Formula; Symmetry; System; Theory; Remark; E_vac − E_CBM [eV]
(101) α-manganese(IV) fluoride surface; -; top layer 2 F (out of 3 F), then F, F (out of 3 F) and Mn, from the bulk band edges; r2SCAN+U; -; 8.02
(001) monoclinic Y4TiO4Se4 surface; C2/m, no. 12; top layer Se, then Ti, from the bulk band edges; HSE06; -; 5.23
orthorhombic RhVO4 (rhodium orthovanadate); Cmcm, no. 63; (110) surface, top layer V, then O, from the bulk band edges; r2SCAN; -; 6.91
GdCu3Fe4O12; Im-3; (100) surface, ending in half a plane of O over half a plane of Fe, half a plane of O and 2 O, from the bulk band edges; r2SCAN+U; -; 5.20
cubic TiMnIrGe (titanium manganese iridium germanide); F-43m, no. 216; (100) surface, top layer half a layer of MnIr, then TiGe, from the bulk band edges; r2SCAN; -; 3.17
trigonal Rb2PdC2 (rubidium palladium carbide); P-3m1, no. 164; (10-10) surface, top layer Rb, then PdC2, from the bulk band edges; r2SCAN; -; 0.43
GeSb2Se4; R-3m; (0001) surface, ending in Se over Sb, from the bulk band edges; r2SCAN+rVV10; -; 4.73
(10-12) hexagonal Ba3MgSb2O9 surface; P63/mmc, no. 194; top layer 2 O, then half a layer of Ba4O2, O, Sb and BaO, from the bulk band edges; r2SCAN; -; 2.03
(411) orthorhombic Sr2DyCu2GaO7 surface; Ima2, no. 46; top layer Sr, then Cu2O4 (out of Cu2O5) and Dy2O, from the bulk band edges; r2SCAN; 4f levels left out; 4.09
(210) cubic Cd8Te7Se surface; F-43m, no. 216; top layer Cd (out of 3 Cd), then Cd, from the bulk band edges; r2SCAN+rVV10; -; 4.65
orthorhombic Bi3GaS6 (bismuth gallium sulfide); Cmc21, no. 36; (110) surface, top layer S, then Bi, from the bulk band edges; r2SCAN+rVV10; -; 4.38
Ba10(PO4)6S; P-3; (0001) surface, ending in Ba over 3 O, from the bulk band edges; r2SCAN; -; 0.34
(100) tetragonal BaSrCu2S2F2 surface; P4mm, no. 99; top layer BaCuSF, then SrCuSF, from the bulk band edges; r2SCAN; -; 0.90
(10-1) monoclinic Ba2P6O17 surface; P21, no. 4; top layer O (out of BaO), then half a layer of O, half a layer of O, P, O, Ba (out of BaO) and O, from the bulk band edges; r2SCAN; -; 2.90
(100) tetragonal In2AsP surface; P-4m2, no. 115; top layer InAs, then InP, from the bulk band edges; r2SCAN+rVV10; -; 4.63
(110) monoclinic Hg2P3Cl surface; C2/c, no. 15; top layer P, then Hg, from the bulk band edges; r2SCAN; -; 4.28
pinchite (Hg5O4Cl2); -; (010) surface, top layer Hg, then HgO2, from the bulk band edges; HSE06; -; 5.26
Be2TeSe; P-4m2; (110) surface, ending in half a plane of Be over TeSe, from the bulk band edges; r2SCAN; -; 3.79
AgAl3As2Se2; P-4m2; (114) surface, ending in AgAl3As2Se2 over AgAl3As2Se2, from the bulk band edges; r2SCAN; -; 3.81
rhombohedral Ba4HfO6 (barium hafnium oxide); R-3c, no. 167; (01-12) surface, top layer half a layer of Ba, then O, from the bulk band edges; HSE06; -; -1.88
tetragonal Ca3MgTe4 (calcium magnesium telluride); P4/mmm, no. 123; (110) surface, top layer Ca3MgTe4, then Ca3MgTe4, from the bulk band edges; r2SCAN+rVV10; -; 2.85
(010) monoclinic Tl2PbGeS4 surface; P21/c, no. 14; top layer Tl, then S, 2 S (out of GeS2), Ge (out of GeS2), TlPb, S, S, TlPb, Tl, S, GeS2 and GeS2, from the bulk band edges; r2SCAN+rVV10; -; 3.64
(001) monoclinic lutetium nickelate surface; -; top layer half a layer of O, then LuO, from the bulk band edges; r2SCAN; -; 5.60
monoclinic Zn3Mn3O8 (zinc manganese oxide); C2/m, no. 12; (11-1) surface, top layer half a layer of Zn, then 2 O, from the bulk band edges; HSE06; -; 4.21
monoclinic TaVO4 (tantalum vanadium oxide); P21/c, no. 14; (001) surface, top layer 2 O, then TaV, from the bulk band edges; HSE06; -; 3.80
rhombohedral Ca4CoO6 (calcium cobalt oxide); R-3c, no. 167; (11-20) surface, top layer 2 Ca, then 2 O, from the bulk band edges; r2SCAN+U; -; 2.50
(101) cotunnite-type plumbous bromide surface; Pnma, no. 62; top layer Br, then Pb, from the bulk band edges; r2SCAN+rVV10; -; 3.54
Na2LiAlF6; P21/c; (001) surface, ending in half a plane of Na over F, from the bulk band edges; r2SCAN; -; -0.57
Sb3O4Cl; P2/c; (110) surface, ending in Sb over O, from the bulk band edges; HSE06; -; 2.39
Cu2NiMn3O8; R-3m; (01-12) surface, ending in 2 O over NiMn, from the bulk band edges; HSE06; -; 4.42
(20-1) monoclinic Cu2CdSnSeS3 surface; Cm, no. 8; top layer Cu2SeS, then CdSnS2, from the bulk band edges; r2SCAN; -; 5.42
hexagonal RbMgCl3 (rubidium magnesium trichloride); P63/mmc, no. 194; (10-11) surface, top layer Rb (out of RbCl), then RbCl3, RbCl and Mg, from the bulk band edges; HSE06; -; 0.48